Computed values

Task: estimate the HSE06 (relaxed in HSE06) result for F_i in a-In-Ga-Zn-O (In:Ga:Zn = 2:3:1) (at a site where it rests at charge -1 as a fluoride ion, with F bonded to Ga at 2.06 Å, In at 2.16 Å, Ga at 2.27 Å, Fermi level at the conduction band minimum, against ½F2) (remark: a learned potential made the glass; not checked against measurements; one site in one model).
Answer: formation energy (charge -1) -3.39 eV

Q: What does r2SCAN + T-matrix and Boltzmann transport give for zinc on the germanium site in zinc blende GeSi (ordered model, charge -2, no free-carrier scattering, 1e20 defects/cm³) (remark: this method missed its lab check on dopants that give free carriers; the real, disordered material conducts heat much less well)?
A: The lattice thermal conductivity at 200 K is 128 W/(m K), the lattice thermal conductivity at 400 K is 69.7 W/(m K) and the lattice thermal conductivity at 600 K is 48.5 W/(m K).

Q: What does B2GP-PLYP-D3(BJ)//ωB97X-D3(BJ) give for gaseous NbMe⁺ (quartet, cation of: methylniobium) (remark: the doublet is spin-contaminated, so the true gap may differ much)?
A: The electronic energy of the doublet relative to the quartet is 0.57 eV.

Q: What does RPBE give for molybdenum (Mo) (Im3̄m, No. 229) (in tension along [100], other stresses relaxed)?
A: The true tensile stress (at 12.5% tensile strain) is 27.4 GPa, the true tensile stress (at 13.8% tensile strain) is 27.1 GPa and the true tensile stress (at 15% tensile strain) is 25.9 GPa.

Task: estimate the scalar-relativistic LDA result for a pair of neutral Cl and Sn atoms in vacuum (lowest electronic state found, classical scattering by the repulsive part of the potential, by centre-of-mass energy) (remark: not checked against measurements).
Answer: momentum-transfer cross section (at 100 eV) 4.27 Å², momentum-transfer cross section (at 300 eV) 2.55 Å², momentum-transfer cross section (at 1000 eV) 1.34 Å² and momentum-transfer cross section (at 3000 eV) 0.650 Å²

Task: estimate the optB88-vdW//rev-vdW-DF2 result for an adlayer of CoCp on Al/Co-terminated CoAl(110) (0.91 nm² cell) (remark: not checked against measurements; the program warned about an electronic state).
Answer: mean formation energy per adsorbate (2.2 per nm², against Co(s), CH4(g) and H2(g)) 4.86 eV

Q: What does HSE06 + one-dimensional multiphonon theory give for a lanthanum-site vacancy in hexagonal lanthanum sesquioxide (P3̄m1, No. 164) (net spin 1 μB at charge -2 and 0 μB at charge -3) (remark: one charge is never the lowest (negative U); the host also self-traps holes; from an extrapolated curve; near or past the s-wave limit, so it only shows fast capture; such values missed their lab check badly, and real capture can be far faster)?
A: The direct multiphonon capture cross-section at 300 K (hole capture at charge -3) is 1.1e-13 cm², the direct multiphonon capture cross-section at 150 K (hole capture at charge -3) is 2.4e-13 cm², the direct multiphonon capture cross-section at 450 K (hole capture at charge -3) is 6.9e-14 cm², the direct multiphonon capture coefficient at 300 K (hole capture at charge -3) is 8.7e-07 cm³/s and the activation energy of the capture cross-section near 300 K (hole capture at charge -3) is -0.03 eV.

Task: estimate the LAK result for SrOs₂P₂ (I4/mmm, No. 139) (r2SCAN structure).
Answer: ballistic conductance per area (across the (001) plane) 0.272 ×10¹⁵ S/m², ballistic conductance per area (across the (100) plane) 0.412 ×10¹⁵ S/m², ballistic conductance per area (across the (110) plane) 0.395 ×10¹⁵ S/m², ballistic conductance per area (across the (101) plane) 0.403 ×10¹⁵ S/m² and ballistic conductance per area (across the (111) plane) 0.389 ×10¹⁵ S/m²

Q: What does transition-state theory on rev-vdW-DF2//r2SCAN+rVV10 give for (cyclopentadienyl)tris(dimethylamido)hafnium adsorbed on a full inhibitor layer of benzenethiol (bound by PhSH + OH* → C6H5S* + H2O; 4.2 per nm²), less one molecule per cell, on non-crystalline HfO₂ with 6.7 surface OH groups per square nanometer (1.19 nm² cell, gas at 10 Pa) (remark: not checked against measurements; one patch of a glass that a learned potential made; with estimated vibrations)?
A: The log10 of the equilibrium fractional coverage by the intact molecule, ignoring reactions (250 °C) is -8.8.

Q: What does RPBE on r2SCAN geometries give for Sn substituting for Ta in amorphous Ru₅₀Ta₅₀ (mean over sites) (remark: not checked against measurements; a learned potential made the glass; only 2 sites gave a value; sites were chosen for an easy hop of the host's atom)?
A: The binding energy to a neighbouring Ta vacancy (positive if they attract) is 0.24 eV and the barrier to hop into a neighbouring Ta vacancy is 0.28 eV.

Q: What does HSE give for zinc at an interstitial site in 2H-molybdenum(IV) selenide (with the pure elements as reservoirs) (remark: a lower state may be missing; not checked against measurements)?
A: The formation energy with Fermi level in mid gap is 1.73 eV, the most stable charge with Fermi level in mid gap is 1 e, the formation energy with Fermi level at valence band top (charge +2) is 0.51 eV, the formation energy with Fermi level at valence band top (charge +1) is 1.02 eV and the formation energy with Fermi level at valence band top (charge 0) is 1.83 eV.

Task: estimate the r2SCAN ΔSCF on r2SCAN+rVV10 geometries result for a surface Al atom (bonded to F and 4 O, and to F of the adsorbate; 3.5 Å below the adsorbate-free surface's top heavy atom) beside reacted NF3 (split into NO (with O from the slab, with no bond to the surface) and 3 × F (on Al)) on am-Al₂O₃ with a surface F concentration of 7.2 at./nm² (coverage 0.90 per nm²) (remark: its lab check passed, but had no case like this; one small patch, and a learned potential made the glass; the surface is metastable, as it has a lower form; its calibration, in a metal, may not carry over; other products may be lower).
Answer: core-level Al 2p3/2 binding energy (from the vacuum level of the adsorbate-free surface, calibrated to one measured line) 81.69 eV

Task: estimate the optB88-vdW//r2SCAN+rVV10 result for the reaction [C6H4N3]* + Ru(tmm)(CO)3 → [C6H4N3]Ru(tmm)(CO)2* + CO (Ru(tmm)(CO)3 = tricarbonyl(trimethylenemethane)ruthenium) at a full inhibitor layer of benzotriazole (bound by benzotriazole + NH2* → C6H4N3* + NH3; 3.4 per nm²), less one molecule per cell, on amorphous Si₃N₄ surface with 4.3 NH₂ nm⁻² and 4.3 NH nm⁻² (1.16 nm² cell) (remark: not checked against measurements; from a constrained structure, not a true saddle; its edge-sharing tetrahedra may be unusually reactive; one patch of a glass that a learned potential made; the slab has a lower form).
Answer: transition-state energy (relative to the separated reactants) 0.93 eV and activation barrier (from the adsorbed state) 1.87 eV

Q: What does ωB97X-D3(BJ) give for gaseous Ti(C2H5)Br3?
A: The dipole moment is 2.22 D.

Q: What does r2SCAN on HSE06 geometries give for hydrogen at an interstitial site complexed with nitrogen on the oxygen site in zinc monoxide (ZnO) (charge +1, spin 1/2, about Cs symmetry, nucleus: O with 4 Zn at 1.96 to 1.98 Å, 3.22 Å from the atom with the most spin, mean of 2 alike) (remark: in a test radical the isotropic part was over 25% off the all-electron value)?
A: The isotropic ¹⁷O hyperfine coupling a is -5.66 MHz and the axial ¹⁷O hyperfine coupling b (A∥ = a + 2b) is -5.49 MHz.

Task: estimate the r2SCAN+rVV10 result for the band of the bend of OH bonded to Si (the 2nd highest in wavenumber of 3 such; one mode per cell) at the reacting site before the step O-H* + SiH3(NiPr2) → O-SiH3* + HNiPr2 on amorphous SiO₂ surface carrying 4.1 × 10¹⁴ OH/cm² (1.5 nm² cell) (remark: such values missed their lab check in r2SCAN+rVV10; one small patch, and a learned potential made the glass).
Answer: harmonic wavenumber 921 cm-1